formula, symmetry, theory, mean bond length at the Ga site for 5-fold coordination [angstrom]
Y2Ag2Ga3, C2/m, DFT-r2SCAN, 2.662